DFT results

We ran r²SCAN+U on Mo₂O₃ (R-3c, rhombohedral) (temperature: 300) and found that its Γ_4ph/Γ_total of heat-carrying phonons at 300 K (r2SCAN+U, BTE) is 2.1 % and its phonon mean free path at 50% cumulative lattice thermal conductivity at 300 K (BTE, r2SCAN+U) is 104.2 nm. We ran r²SCAN+U on CuBe₄O₄F (P3m1, trigonal) and found that its Γ_4ph/Γ_total of heat-carrying phonons at 300 K (r2SCAN+U, BTE) is 6.4 %. When BaNi₇Al₄Ti₂O₁₈ (P-1, triclinic) (temperature: 300) is calculated with r²SCAN+U, the Γ_4ph/Γ_total of heat-carrying phonons at 300 K (r2SCAN+U, BTE) is 4.3 % and the phonon mean free path at 50% cumulative lattice thermal conductivity at 300 K (BTE, r2SCAN+U) is 22.4 nm. We ran r²SCAN+U on Mn₂TiO₆ (P-31m, trigonal) (temperature: 300) and found that its Γ_4ph/Γ_total of heat-carrying phonons at 300 K (r2SCAN+U, BTE) is 5.4 % and its phonon mean free path at 50% cumulative lattice thermal conductivity at 300 K (BTE, r2SCAN+U) is 36.2 nm. We ran r²SCAN+U on CuPdO₂ (I4₁22, tetragonal) (temperature: 300) and found that its Γ_4ph/Γ_total of heat-carrying phonons at 300 K (r2SCAN+U, BTE) is 11.2 %, its phonon mean free path at 50% cumulative lattice thermal conductivity at 300 K (BTE, r2SCAN+U) is 186.1 nm and its enhancement of lattice thermal conductivity by isotopic purification at 300 K (r2SCAN+U) is 6.2 %. When ZnMoO₂ (P4₂/mmc, tetragonal) (temperature: 300) is calculated with r²SCAN+U, the Γ_4ph/Γ_total of heat-carrying phonons at 300 K (r2SCAN+U, BTE) is 12.1 % and the phonon mean free path at 50% cumulative lattice thermal conductivity at 300 K (BTE, r2SCAN+U) is 52.9 nm. We ran r²SCAN+U on Ca₂CuTeO₆ (P-1, triclinic) (temperature: 300) and found that its Γ_4ph/Γ_total of heat-carrying phonons at 300 K (r2SCAN+U, BTE) is 18.7 % and its phonon mean free path at 50% cumulative lattice thermal conductivity at 300 K (BTE, r2SCAN+U) is 21.6 nm. When CrGeRuO6 (P42nm) (temperature: 300) is calculated with r²SCAN+U, the Γ_4ph/Γ_total of heat-carrying phonons at 300 K (r2SCAN+U, BTE) is 2.6 %, the phonon mean free path at 50% cumulative lattice thermal conductivity at 300 K (BTE, r2SCAN+U) is 95.2 nm and the enhancement of lattice thermal conductivity by isotopic purification at 300 K (r2SCAN+U) is 3.3 %. We ran r²SCAN+U on NaCoO2 (P63mc) and found that its Γ_4ph/Γ_total of heat-carrying phonons at 300 K (r2SCAN+U, BTE) is 8.0 %. We ran r²SCAN+U on GaMoO₃ (P6₃/mmc, hexagonal) (temperature: 300) and found that its Γ_4ph/Γ_total of heat-carrying phonons at 300 K (r2SCAN+U, BTE) is 7.4 %, its phonon mean free path at 50% cumulative lattice thermal conductivity at 300 K (BTE, r2SCAN+U) is 220.6 nm and its enhancement of lattice thermal conductivity by isotopic purification at 300 K (r2SCAN+U) is 4.9 %. We ran r²SCAN+U on Pt₂TiO₆ (Pnnm, orthorhombic) and found that its Γ_4ph/Γ_total of heat-carrying phonons at 300 K (r2SCAN+U, BTE) is 4.8 % and its ratio of lattice thermal conductivity to linear thermal expansion coefficient at 300 K (r2SCAN+U) is 4.36 MW/m. When LiFe₂GaRh₂O₈ (P4₃2₁2, tetragonal) (temperature: 300, grain: 50) is calculated with r²SCAN+U, the Γ_4ph/Γ_total of heat-carrying phonons at 300 K (r2SCAN+U, BTE) is 2.6 %, the phonon mean free path at 50% cumulative lattice thermal conductivity at 300 K (BTE, r2SCAN+U) is 225.5 nm and the κL/κL,bulk for 50 nm grains at 300 K (r2SCAN+U) is 22 %. We ran r²SCAN+U on α-VO(SO₄) (temperature: 300) and found that its Γ_4ph/Γ_total of heat-carrying phonons at 300 K (r2SCAN+U, BTE) is 9.4 % and its phonon mean free path at 50% cumulative lattice thermal conductivity at 300 K (BTE, r2SCAN+U) is 31.0 nm. When Cr₅O₁₂ (Pbcn, orthorhombic) (temperature: 300) is calculated with r²SCAN+U, the Γ_4ph/Γ_total of heat-carrying phonons at 300 K (r2SCAN+U, BTE) is 6.0 % and the phonon mean free path at 50% cumulative lattice thermal conductivity at 300 K (BTE, r2SCAN+U) is 80.7 nm. We ran r²SCAN+U on KCu3O4 (P4/mmm) (temperature: 300) and found that its Γ_4ph/Γ_total of heat-carrying phonons at 300 K (r2SCAN+U, BTE) is 19.1 % and its phonon mean free path at 50% cumulative lattice thermal conductivity at 300 K (BTE, r2SCAN+U) is 8.5 nm. When Mg₃VO₄ (Pm-3m, cubic) (temperature: 300) is calculated with r²SCAN+U, the Γ_4ph/Γ_total of heat-carrying phonons at 300 K (r2SCAN+U, BTE) is 8.3 % and the phonon mean free path at 50% cumulative lattice thermal conductivity at 300 K (BTE, r2SCAN+U) is 84.4 nm. When BeCr₂O₄ (Fd-3m, cubic) (temperature: 300) is calculated with r²SCAN+U, the Γ_4ph/Γ_total of heat-carrying phonons at 300 K (r2SCAN+U, BTE) is 3.9 % and the phonon mean free path at 50% cumulative lattice thermal conductivity at 300 K (BTE, r2SCAN+U) is 107.1 nm. We ran r²SCAN+U on Ni2SiO4 (Fd-3m) (temperature: 300) and found that its Γ_4ph/Γ_total of heat-carrying phonons at 300 K (r2SCAN+U, BTE) is 3.1 %, its phonon mean free path at 50% cumulative lattice thermal conductivity at 300 K (BTE, r2SCAN+U) is 128.0 nm and its enhancement of lattice thermal conductivity by isotopic purification at 300 K (r2SCAN+U) is 2.7 %. When WBO4 (I41/amd) (temperature: 300) is calculated with r²SCAN+U, the Γ_4ph/Γ_total of heat-carrying phonons at 300 K (r2SCAN+U, BTE) is 3.0 % and the phonon mean free path at 50% cumulative lattice thermal conductivity at 300 K (BTE, r2SCAN+U) is 145.4 nm. We ran r²SCAN+U on Mg₄VO₅ (I4/m, tetragonal) (temperature: 300) and found that its Γ_4ph/Γ_total of heat-carrying phonons at 300 K (r2SCAN+U, BTE) is 6.0 % and its phonon mean free path at 50% cumulative lattice thermal conductivity at 300 K (BTE, r2SCAN+U) is 71.3 nm. When Ni₁₇O₂₄ (P2/m, monoclinic) (temperature: 300) is calculated with r²SCAN+U, the Γ_4ph/Γ_total of heat-carrying phonons at 300 K (r2SCAN+U, BTE) is 3.0 % and the phonon mean free path at 50% cumulative lattice thermal conductivity at 300 K (BTE, r2SCAN+U) is 38.6 nm. We ran r²SCAN+U on NiAu₃O₆ (C2/c, monoclinic) (temperature: 300, grain: 50) and found that its Γ_4ph/Γ_total of heat-carrying phonons at 300 K (r2SCAN+U, BTE) is 3.8 %, its phonon mean free path at 50% cumulative lattice thermal conductivity at 300 K (BTE, r2SCAN+U) is 127.6 nm and its κL/κL,bulk for 50 nm grains at 300 K (r2SCAN+U) is 35 %. We ran r²SCAN+U on Ta2VO6 (P42/mnm) (temperature: 300, grain: 50) and found that its Γ_4ph/Γ_total of heat-carrying phonons at 300 K (r2SCAN+U, BTE) is 13.1 %, its phonon mean free path at 50% cumulative lattice thermal conductivity at 300 K (BTE, r2SCAN+U) is 36.1 nm and its κL/κL,bulk for 50 nm grains at 300 K (r2SCAN+U) is 55 %. When ilmenite-type ZnMnO₃ (temperature: 300) is calculated with r²SCAN+U, the Γ_4ph/Γ_total of heat-carrying phonons at 300 K (r2SCAN+U, BTE) is 12.0 % and the phonon mean free path at 50% cumulative lattice thermal conductivity at 300 K (BTE, r2SCAN+U) is 56.4 nm. We ran r²SCAN+U on O3-LiCrO₂ (temperature: 300) and found that its Γ_4ph/Γ_total of heat-carrying phonons at 300 K (r2SCAN+U, BTE) is 21.1 % and its phonon mean free path at 50% cumulative lattice thermal conductivity at 300 K (BTE, r2SCAN+U) is 17.2 nm. We ran r²SCAN+U on BiCoTeO₆ (P-31c, trigonal) and found that its Γ_4ph/Γ_total of heat-carrying phonons at 300 K (r2SCAN+U, BTE) is 6.9 %. We ran r²SCAN+U on Ba2FeWO6 (I4/mmm) (temperature: 300) and found that its Γ_4ph/Γ_total of heat-carrying phonons at 300 K (r2SCAN+U, BTE) is 5.9 % and its phonon mean free path at 50% cumulative lattice thermal conductivity at 300 K (BTE, r2SCAN+U) is 15.4 nm. When delafossite CuScO2 (R-3m) (temperature: 300) is calculated with r²SCAN+U, the Γ_4ph/Γ_total of heat-carrying phonons at 300 K (r2SCAN+U, BTE) is 17.1 %, the phonon mean free path at 50% cumulative lattice thermal conductivity at 300 K (BTE, r2SCAN+U) is 77.5 nm and the enhancement of lattice thermal conductivity by isotopic purification at 300 K (r2SCAN+U) is 2.1 %. We ran r²SCAN+U on FeF₄ (R-3c, rhombohedral) (temperature: 300) and found that its Γ_4ph/Γ_total of heat-carrying phonons at 300 K (r2SCAN+U, BTE) is 17.3 % and its phonon mean free path at 50% cumulative lattice thermal conductivity at 300 K (BTE, r2SCAN+U) is 18.3 nm. When RbNaMo₂O₄ (R-3m, rhombohedral) (temperature: 300) is calculated with r²SCAN+U, the Γ_4ph/Γ_total of heat-carrying phonons at 300 K (r2SCAN+U, BTE) is 12.9 % and the phonon mean free path at 50% cumulative lattice thermal conductivity at 300 K (BTE, r2SCAN+U) is 26.4 nm. When LiNiO₂ (C2/m, monoclinic) (temperature: 300) is calculated with r²SCAN+U, the Γ_4ph/Γ_total of heat-carrying phonons at 300 K (r2SCAN+U, BTE) is 11.0 %, the phonon mean free path at 50% cumulative lattice thermal conductivity at 300 K (BTE, r2SCAN+U) is 13.6 nm and the enhancement of lattice thermal conductivity by isotopic purification at 300 K (r2SCAN+U) is 2.9 %. When Na₂NiSnO₄ (C2/m, monoclinic) (temperature: 300) is calculated with r²SCAN+U, the Γ_4ph/Γ_total of heat-carrying phonons at 300 K (r2SCAN+U, BTE) is 4.4 % and the phonon mean free path at 50% cumulative lattice thermal conductivity at 300 K (BTE, r2SCAN+U) is 35.9 nm.